formula, symmetry, case, method, remark, result
3C-gallium phosphide, -, "H at an interstitial site neighboring a Cd atom occupying a Ga lattice site, charge 0, C3v symmetry, local vibrational mode: the 2nd highest of 4, a bend or wag of H across its bond to P, 2-fold degenerate", PBEsol at r2SCAN's lattice, -, "harmonic vibrational frequency (64-site supercell, single k-point) 455 cm⁻¹"
pair of neutral Ti and Tl atoms in vacuum, -, "most stable electronic state found, E = 0 for the dissociated atoms", scalar-relativistic r2SCAN, not checked against measurements, interatomic potential energy U(r) at r = 0.3 Å 9987.7 eV; interatomic potential energy U(r) at r = 0.35 Å 6688.6 eV; interatomic potential energy U(r) at r = 0.4 Å 4584.7 eV; interatomic potential energy U(r) at r = 0.45 Å 3237.0 eV; interatomic potential energy U(r) at r = 0.5 Å 2354.8 eV; interatomic potential energy U(r) at r = 0.6 Å 1317.6 eV
clean W(110), -, "reaction HfCpCl3 → C5H4Cl3Hf* + H* (by C-H scission; HfCpCl3 = trichloro(cyclopentadienyl)hafnium), in-plane cell area 1.13 nm², pressure of the gas 10 Pa", transition-state theory on optB88-vdW//r2SCAN+rVV10, r2SCAN+rVV10 missed its lab check on sticking probabilities; a lower path may exist; the adsorbed molecule has a nearly broken bond; with estimated vibrations, Arrhenius activation energy referenced to the adsorbed state at 250 °C 0.52 eV; log10 of the forward rate constant from the adsorbed state (s⁻¹) at 250 °C 7.7
the reaction SiH2OC(CH3)(CHC(CH3)(O))* → acac* + SiH2* on Ru(0001), -, acac: acetylacetonate, harmonic transition-state theory on rev-vdW-DF2, this method missed its lab check on barriers, "log10 of the rate constant of the forward reaction in s⁻¹ at 200 °C 8.0; log10 of the rate constant of the forward reaction in s⁻¹ at 300 °C 9.0; log10 of the rate constant of the forward reaction in s⁻¹ at 400 °C 9.8; log10 kb (s⁻¹ per site, unit coverages) at 300 °C 8.5"
dissociation of adsorbed CH₂CH₂CHC into adsorbed CHCH₂CHC and H on Rh(211), -, -, r2SCAN+rVV10//rev-vdW-DF2, not checked against measurements; the slab's lower magnetic state isn't used, "surface reaction energy ΔE, each adsorbate in its own cell -0.15 eV"
SiBr₂I₂* on Si-terminated t-MoSi₂(112), -, -, detailed balance with unit sticking on rev-vdW-DF2, this method missed its lab check on binding energies; an adsorbate has partly split, log10 k_des (s⁻¹) at 200 °C -2.5; log10 k_des (s⁻¹) at 300 °C 0.8; log10 k_des (s⁻¹) at 400 °C 3.0
clean Mo(110), -, "reaction Ru(tmm)(CO)3 → Ru(tmm)(CO)3* (between the inhibitors; Ru(tmm)(CO)3 = tricarbonyl(trimethylenemethane)ruthenium) at a full inhibitor layer of ethanol (bound by EtOH → C2H5O* + ½ H2; 5.9 per nm²), surface cell area 1.54 nm²", rev-vdW-DF2//r2SCAN+rVV10, "not checked against measurements; the inhibitors move aside, over an unknown barrier", adsorbed-product state energy with respect to the isolated reactants -2.26 eV
Al2O3 on Al0.25Ga0.75N(0001), -, O atom (bonded to 2 Al at 1.69 to 1.73 Å with an angle of 120°; 4.9 Å into the amorphous Al2O3 from the interface at the Ga face (0001) of Al0.25Ga0.75N) in a stack, PBEsol ΔSCF on HSE06 geometries, atoms' shifts narrowly missed their lab check; one small model of the interface; the glass has partly ordered, "core-level shift (CLS) of O 1s from its mean binding energy at interior sites of the amorphous Al₂O₃ -1.30 eV; O 1s XPS shift (initial-state part, referenced to the average peak position inside the amorphous Al₂O₃ film) -1.24 eV; ΔBE(O 1s) from final-state screening (vs. a-Al₂O₃ interior average) -0.06 eV"
"OH-terminated m-HfO₂(1̄11) (terminal OH: 2.3 nm⁻², bridging OH: 2.3 nm⁻²)", -, "F atom (in C2F3O2; bonded to C; one of 3 alike) of reacted CF3COOH (split into C2F3O2 (on Hf) and H (on O)), coverage 0.76 × 10¹⁴ cm⁻²", HSE06 ΔSCF on r2SCAN+rVV10 geometries, "its lab check passed, but had no case like this; other products may be lower", F 1s core-electron binding energy (CEBE) from the adsorbate-free substrate's vacuum level on a scale anchored to one measured line 693.62 eV
SiCl₄/a-SiO₂ with 4.1 surface OH groups per nm², -, "undissociated, 0.69 molecules/nm²", RPA@PBEsol//r2SCAN+rVV10, "not checked against measurements; one small patch, and a learned potential made the glass; the surface is metastable, as it has a lower form", ΔE_ads (negative means binding) -0.45 eV
rutile tin dioxide, -, "H at an interstitial site, charge state +1, free-carrier scattering neglected, defect concentration 1 × 10²⁰ cm⁻³", r2SCAN + T-matrix and Boltzmann transport, this method missed its lab check on dopants that give free carriers; the defect's scattering is probably a little low, κ_lat perpendicular to c at room temperature 36.3 W m-1 K-1; c-axis lattice thermal conductivity κL at room temperature 52.9 W m-1 K-1
monoclinic Hf₀.₅Zr₀.₅O₂ (P21/c), -, "epitaxially strained to the (001) plane of the polar phase at +3% biaxial strain, in its own lowest-energy orientation, single Hf₁₆Zr₁₆O₆₄ SQS", r2SCAN+rVV10, -, "lattice parameter β of the monoclinic cell 99.6 °; cell volume normalized per cation site 35.25 Å3; σin-plane, mean (+ tensile, − compressive) 4.0 GPa"
hexagonal gallium nitride, -, "Cr atom occupying a Ga lattice site, charge 0, spin 3/2, about C1 symmetry, nucleus: Cr with 4 N at 1.95 to 1.99 Å, part of the defect and with the most spin", PBEsol on HSE06 geometries, -, net spin within the atom's Voronoi cell 2.594 electrons
β-silicon nitride, P6₃/m, "Si antisite on the N site neighboring a B atom occupying a Si lattice site, charge +2, on the N site with 3 Si at 1.73 Å, atom: N with 1 B at 1.44 Å and 2 Si at 1.77 Å, 1.4 Å from the defect", HSE06 ΔSCF on r2SCAN geometries, such values missed their lab check, ΔEB(N 1s) relative to the same site in the perfect lattice 1.44 eV; N 1s BE shift referenced to the mean over N sites in the pristine host 1.54 eV
organosilica glass (SiCOH) with equimolar CH3 and Si (model composition Si₂₂C₂₂O₃₃H₆₆), -, "one Ar atom, at the bottleneck of one simulation cell, centered 1.87 Å from the nearest atom of the unperturbed glass, shortest guest–host contact Ar···H 2.63 Å", r2SCAN+rVV10, not checked against measurements; the glass is a bond-switching model, "bottleneck energy of the easiest permeation path through the glass, relative to the permeant in vacuum 0.14 eV; diffusion activation energy ED (maximum along the most favourable pathway through the glass, measured from the most stable site) 0.32 eV; ZPVE contribution to the permeation energy barrier 0.01 eV"
amorphous In-Ga-Zn oxide (In:Ga:Zn = 3:1:1), -, "In atom (bonded to 5 O; 3.69 Å from the defect) at an O vacancy holding one H (charge -1; as H on metal; the missing O was bonded to 2 In and 2 Zn; nearest metals Ga at 1.6 Å, In at 1.6 Å, Zn at 2.1 Å, Ga at 3.2 Å and Zn at 3.4 Å)", HSE06 on r2SCAN geometries, "such values missed their lab check, which had only other elements; a learned potential made the glass; it may ionize in a larger cell; metals trap two of the electrons, and in HSE06 such forms are almost never as stable as charge +1", C_Q(¹¹⁵In) -244 MHz
"a-SiC:H (42 at.% H, Si₄₀C₄₄H₆₀)", -, "reaction Si-C + H2 → Si-H + H-C of one molecule with one Si-C bond, for cleavage of one typical Si–C bond of length 1.89 Å, Si center bound to 4 C, departing C bound to 2 H and 2 Si, angles at C of 105°, 107° and 115° to the bond", rev-vdW-DF2 on r2SCAN+rVV10 geometries, not checked against measurements; the glass is a bond-switching model, energy of the pre-reaction complex relative to the gas-phase molecule and the bare glass -0.03 eV
pair of neutral H and Co atoms in vacuum, -, "most stable electronic state found, E = 0 for the dissociated atoms", scalar-relativistic Hartree-Fock, not checked against measurements, interatomic potential energy U(r) at r = 0.25 Å 399.3 eV; interatomic potential energy U(r) at r = 0.3 Å 259.2 eV; interatomic potential energy U(r) at r = 0.35 Å 173.7 eV; interatomic potential energy U(r) at r = 0.4 Å 119.5 eV; interatomic potential energy U(r) at r = 0.45 Å 84.39 eV; interatomic potential energy U(r) at r = 0.5 Å 61.01 eV
"hydroxylated m-ZrO₂(1̄11), bridging OH coverage 4.5 nm⁻²", -, "reaction O-H* + HfCl4 → O-HfCl3* + HCl at a full inhibitor layer of butanal (bound by butanal + H* → C4H9O*; 3.0 per nm²), surface cell area 1.33 nm²", ωB97M-V//r2SCAN+rVV10, not checked against measurements; other bonds change too, "ΔE, separated reactants → separated products -2.41 eV"
amorphous InGaZnO_x (In/Ga/Zn molar ratio 1/3/2), -, "O vacancy (charge +1; the missing O was bonded to 2 In and 2 Zn; nearest metals In at 2.0 Å, Zn at 2.1 Å, Zn at 2.3 Å, In at 2.8 Å and Zn at 3.2 Å)", HSE, not checked against measurements; a learned potential made the glass, excess energy over the mean of the next higher and next lower charge states (positive means never the ground state) 0.41 eV
MoO₂Cl₂ adsorbed on silicon (100)-(2×1) terminated with one H per dimer atom, -, "coverage 0.85 per nm², reacted: split into MoOHCl2 (with H from the surface, on Si) and O (on Si), 1 Mo-O bond opened", RPBE-D3//r2SCAN+rVV10, not checked against measurements; other products may be lower, reactive adsorption energy from the gas (negative if exothermic) -1.05 eV
amorphous InGaZnO₄ with a low mass density of 4.75 g cm⁻³, -, "O atom (bonded to 2 In and 1 Zn at 1.89 to 2.12 Å), quenched, defect-free, sample ID 4", LAK on r2SCAN geometries, such values missed their lab check; a learned potential made the glass, ¹⁷O C_Q 4.94 MHz
"CH₄/δ-Ni₂Si(100) (Ni-terminated, axes b < a < c)", -, -, detailed balance with unit sticking on rev-vdW-DF2, this method missed its lab check on binding energies, log10 k_des (s⁻¹) at 200 °C 11.2; log10 k_des (s⁻¹) at 300 °C 11.5; log10 k_des (s⁻¹) at 400 °C 11.7
Al(CH₃)₃(ads) → Al(CH₃)₂(ads) + CH₃(ads) on Al₃Ti(110) with Al termination, -, -, harmonic transition-state theory on rev-vdW-DF2, "this method missed its lab check on barriers; no saddle, as the path falls straight to the products; further bonds break past the saddle", "log10 of the rate constant of the forward reaction in s⁻¹ at 200 °C 13.0; log10 of the rate constant of the forward reaction in s⁻¹ at 300 °C 13.1; log10 of the rate constant of the forward reaction in s⁻¹ at 400 °C 13.1; log10 kb (s⁻¹ per site, unit coverages) at 300 °C 10.6; log10 of the probability of reaction per surface impingement from the gas at 300 °C 0.0"